DFT-HSE06 run on Sr(NH2)2 [I41/amd] finished: calculated smallest direct band-gap energy E_g,dir = 3.89 eV, calculated SOC-corrected band gap = 3.75 eV
r2SCAN+rVV10 run on SrCuScTe2Se [Cmcm, no. 63] finished: Te 5p orbital occupancy per atom = 4.9, band center ε_5p − E_VBM of occupied Te states = -2.74 eV, Se 4p orbital occupancy per atom = 5.0, band center ε_4p − E_VBM of occupied Se states = -3.64 eV
DFT-r2SCAN run on Ca2AgSi3 [Fddd, no. 70] finished: interband contribution to ε_2 at 0.5 eV = 20, interband contribution to ε_2 at 0.75 eV = 17, interband contribution to ε_2 at 1 eV = 14, interband contribution to ε_2 at 1.25 eV = 12, interband contribution to ε_2 at 1.5 eV = 8.8, interband contribution to ε_2 at 2 eV = 12
r2SCAN + SOC run on Mg3SeS2 [Cc, no. 9] finished: valence-band spin splitting = 0.00 meV, spin-orbit-induced spin splitting in the conduction band = 0.00 meV
r2SCAN+rVV10 run on CdBeTe2 [Pmc21, no. 26] finished: B_0 = 50 GPa
r2SCAN+U shifted to the HSE06 gap run on ScU3O10 [P-1, no. 2] finished: calculated offset of the absorption onset above the band gap = 0.01 eV, energy at which direct absorption first reaches 10 per micrometre = 4.25 eV, direct absorption coefficient at 589 nm = 0.00 per μm, η_max of an ideal 0.5 μm thick solar cell (direct transitions only) = 2.4 %
DFT-r2SCAN run on LaMgSi [P4/nmm, no. 129] finished: magnitude of e²qQ/h at the Mg site = 2.42 MHz, highest ν_NQR(Mg) = 0.725 MHz, electric field gradient V_zz at Si = 1.84 ×10²¹ V/m², Si quadrupolar asymmetry parameter η_Q = 0.00
DFT-r2SCAN run on UFeB4 [Pbam, no. 55] finished: nearest-neighbour B–B distance = 1.69 Å, distance between the nearest iron and boron atoms = 2.22 Å, distance between the nearest uranium and boron atoms = 2.59 Å